Calculated properties

formula  symmetry  case  theory  remark  result
LaRh<sub>2</sub>GaGe  I4mm  substitutional Zn impurity at the Ga site, 1 out of 5  DFT-PBEsol  -  substitution energy 0.82 eV
CsKNa<sub>2</sub>Te<sub>2</sub>  P-3m1  -  WC  doubtful: it includes the strain energy of another functional's geometry  formation energy -1.08 eV per atom
Cs2CaI4  I4/mmm  Br substituting for I (2-fold site), 1 in 20  r2SCAN+D3(BJ)-ATM  -  substitution energy -0.38 eV
ZnSb<sub>2</sub>  P2<sub>1</sub>/c  (100) slab, 9.8 Å thin film  rev-vdW-DF2  -  ionization potential 4.52 eV
MnRhPtAl  F-43m  -  PBEsol+DMFT  -  largest lasting moment of a d shell in the paramagnet 3.878 μB; largest instantaneous moment of a d shell 3.986 μB
Ta13W3  Amm2  neutral H interstitial, 32-atom cell  mBEEF  -  density of states within about 0.4 eV of the Fermi level 1.068 states/eV per atom
baddeleyite TiO<sub>2</sub>  -  substitutional Cu impurity at the Ti site, 1 out of 8  r2SCAN+D3(BJ)  -  substitution energy 10.31 eV
SrPtCuAs2  P4/nmm  (100) surface, 6.5 Å film  DFT-PBEsol  -  density of states within about 0.2 eV of the Fermi level 0.606 states/eV per atom
Ta2WMo6  C2/m  -  EAM (force field)  -  lowest optical phonon at the zone centre (negative if imaginary) 121.3 cm⁻¹
KLiAg2I4  I222  -  DFT (r2SCAN)  -  volume 35.8 Å³ per atom
Y2BiO2  I4/mmm  Ta substituting for Bi, 1 in 5  DFT (r2SCAN)  -  substitution energy 4.60 eV
CdS  Cm  P substituting for S (site 4 of 6), 1 in 24  r2SCAN+D4  -  substitution energy 2.70 eV
SrRh<sub>6</sub>SiAs<sub>3</sub>  P-6m2  neutral As monovacancy, pure-element reservoirs, 33-atom supercell  SevenNet-l3i5 (machine-learned potential)  -  formation energy 1.90 eV
LiNbO3-type NiTiO<sub>3</sub>  -  substitutional Sb impurity at the Ni site, 1 out of 8  DFT-PBEsol  not the ground state; doubtful: two programs disagree under PBEsol  substitution energy 0.93 eV
NaGaGeO<sub>4</sub>  I-4  neutral interstitial F atom, calculated in a cell of 35 atoms  r2SCAN+D3(BJ)  -  net spin moment of the cell 1 μB; largest spin moment on one atom 0.627 μB
1T-SnSe2  P-3m1  Ge substituting for Se, 1 in 18  PET-OMAD-S (machine-learned potential)  doubtful: it includes the strain energy of another functional's geometry  substitution energy 1.77 eV
Rb<sub>2</sub>CuTaS<sub>4</sub>  Fddd  neutral S monovacancy, pure-element reservoirs, 32-atom supercell  BEEF-vdW  doubtful: it includes the strain energy of another functional's geometry  formation energy 3.43 eV
Pd2Ge3  Pnma  (001) surface, 6.3 Å film  r2SCAN+SOC  -  calculated band gap 0.00 eV
Li2PtO3  C2/m  Mg substituting for Li (site 1 of 3), 1 in 12  hybrid DFT (HSE06)  doubtful: it includes the strain energy of another functional's geometry  substitution energy 0.43 eV
Al2PAs  P3m1  neutral As vacancy (site 4 of 4), 64-atom cell, from the pure elements  DFT (r2SCAN)  -  formation energy 4.42 eV
Sc<sub>4</sub>Ru<sub>2</sub>PdGa  R-3m  substitutional Ir impurity at the Ru site, 1 out of 8  DFT (r2SCAN)  -  density of states within about 0.4 eV of the Fermi level 0.469 states/eV per atom
BaTiF<sub>6</sub>  R-3m  (11-20) slab, 11.1 Å thin film  hybrid DFT (HSE06)  -  ionization potential 10.61 eV
LuVNO  P4/mmm  neutral Lu monovacancy, calculated in a cell of 32 atoms  DFT-PBEsol  -  net spin moment of the cell 3.03 μB; largest spin moment on one atom 1.845 μB
K2HgTe2  C2/m  (010) surface, 3.5 Å film  DFT (LDA)  -  ionization potential 4.65 eV
ZnGa<sub>4</sub>Al<sub>5</sub>  P2/m  -  DFT (LDA)  doubtful: it includes the strain energy of another functional's geometry  formation energy 0.05 eV per atom
SrZnAsF  -  (100)-oriented film, thickness t ≈ 8 Å  hybrid DFT (HSE06)  -  ionization potential 4.03 eV
scheelite-type SrMoO<sub>4</sub>  I4<sub>1</sub>/a  substitutional Gd impurity at the Mo site, 1 out of 4  DFT-PBEsol  -  net spin moment of the cell 4 μB; largest spin moment on one atom 6.592 μB
Rh<sub>3</sub>CoGa<sub>4</sub>  P4/mmm  (110) slab, 8.4 Å thin film  hybrid DFT (HSE06)  -  calculated band gap 0.00 eV
Sr<sub>5</sub>Ga<sub>2</sub>Bi  I4/mcm  substitutional Sn impurity at the Ga site (site 2 of 2), with 25% tin  BLYP  -  density of states within about 0.4 eV of the Fermi level 0.742 states/eV per atom
ZrAu<sub>2</sub>Al  P6<sub>3</sub>/mmc  (10-10) slab, 11.5 Å thin film  MS-B86bl  -  work function 3.91 eV
ScGeTaO<sub>6</sub>  P4<sub>2</sub>nm  (100) slab, 9.3 Å thin film  DFT (r2SCAN)  -  electron affinity 4.92 eV
HRhS2  Pmn21  sheet, 2 layers  rVV10  -  calculated band gap 0.45 eV